alpha-germanium, tungsten on a lattice site (WGe), at the measured lattice, charge 0, spin 1, about Td symmetry, nucleus: Ge with 3 Ge at 2.45 Å and 1 W at 2.48 Å, 2.48 Å from the atom with the most spin, mean of 4 alike by hybrid DFT (HSE06) (remark: the isotropic part lacks core polarization) → ⁷³Ge A-tensor principal component with the smallest absolute value 15.6 MHz, germanium-73 hyperfine tensor eigenvalue with the middle absolute value 15.6 MHz, largest-magnitude principal value of the ⁷³Ge hyperfine tensor 17.9 MHz